DFT results

Within r²SCAN, Th diffusion along the coincidence interface of Ir(111) with Ta-terminated WC-type TaN(0001) (matched at 16:13 surface cells, rotated by 13.9°, TaN strained by 2.7% and 2.7%) (remark: this method missed its lab check; an idealized interface) is found to have a migration barrier of the pair of substitutional Th and a vacancy on Ir sites (along [-101]) of 2.66 eV and a migration barrier of the pair of substitutional Th and a vacancy on Ir sites (along [1-21]) of 2.66 eV.